{"formula": "Ti5Re3", "sg": "Pmm2", "xc": "r2SCAN", "bulk modulus K [GPa]": 182}
{"formula": "Pt2SSe3", "sg": "P3m1, #156", "case": "bromine replacing selenium (Br(Se)) (site 1 of 3), doped with 3.7% bromine", "xc": "LDA", "electronic DOS in a window of about ±0.4 eV centered on the Fermi energy [states/eV per atom]": 0.291}
{"formula": "SrPdAuGa2", "sg": "Cmme, #67", "case": "neutral gold on the gallium site (Au(Ga)) (4-fold site), 30-atom host supercell, chemical potentials taken from the elemental phases", "xc": "rev-vdW-DF2", "remark": "doubtful: it includes the strain energy of another functional's geometry", "defect formation energy [eV]": 0.29}
{"formula": "MnIr2Al4", "sg": "R-3m", "case": "(0001) surface, 6.7 Å film", "xc": "rev-vdW-DF2", "remark": "doubtful", "magnetization M [μB per atom]": 0.44}
{"formula": "Ba3Cu6Si2Ge", "sg": "C2/m, #12", "xc": "r2SCAN", "bulk modulus K [GPa]": 62}
{"formula": "NbRh", "sg": "Pmma, #51", "case": "platinum replacing rhodium (Pt(Rh)) (site 2 of 2), 1/12 substitution", "xc": "BLYP", "electronic DOS in a window of about ±0.4 eV centered on the Fermi energy [states/eV per atom]": 0.884}
{"formula": "tetragonal Zn2TiO4", "case": "iron replacing titanium (Fe(Ti)), 1/4 substitution", "xc": "r2SCAN", "lattice parameter a [Å]": 5.986, "unit-cell parameter c [Å]": 8.345, "average nearest-neighbor distance at the 6-coordinate dopant site [Å]": 1.906, "change in cell volume per atom [%]": -1.465}
{"formula": "SnGe12Si3", "sg": "P3m1", "case": "neutral Si vacancy (site 3 of 3), 64-atom cell, from the pure elements", "xc": "r²SCAN+SOC", "remark": "doubtful: it includes the strain energy of another functional's geometry", "defect formation energy [eV]": 2.34}
{"formula": "Co13Pd", "sg": "Cm", "case": "neutral Co vacancy (site 3 of 13), 42-atom cell", "xc": "HSE06", "remark": "doubtful: the run may have ended in a false, metastable or unconverged electronic or spin state", "electronic DOS in a window of about ±0.4 eV centered on the Fermi energy [states/eV per atom]": 0.285, "spin polarisation in the vicinity of the Fermi level [%]": -35.83, "total spin magnetic moment of the cell [μB]": 73.84, "maximum spin magnetic moment on a single atom [μB]": 2.158}
{"formula": "Co3N", "sg": "P6322, #182", "xc": "PBEsol", "lattice parameter a [Å]": 4.464, "unit-cell parameter c [Å]": 4.275}
{"formula": "EuAuZn2Ge", "sg": "Fmm2, #42", "xc": "HSE06", "magnetization M [μB per atom]": 1.41}
{"formula": "CaRuBN", "sg": "P4/nmm, #129", "xc": "r2SCAN", "formation enthalpy [eV/atom]": -0.80}